Calculated properties

Ru(0001), with a quarter layer of O in hcp hollows (2×2), I atom (bonded to Ti) of intact adsorbed TiI4, coverage 0.99 per nm²
functional: RPBE ΔSCF on r²SCAN+rVV10 geometries
remark: its lab check passed, but had no case like this; partly dissociated, with a bond stretched by over 18%; at best metastable, as a reacted form is lower; a bond of the surface opens
I 3d5/2 core-level binding energy relative to E_F (calibrated against one experimental peak): 618.87 eV

reduced-density amorphous InGaZnO₄ (ρ = 4.75 g cm⁻³), Ga atom (bonded to 4 O at 1.80 to 1.85 Å), defect-free, quenched sample 3
functional: r2SCAN
remark: such values missed their lab check; a learned potential made the glass
NQCC C_Q for Ga-71: 15.3 MHz
η_Q: 0.59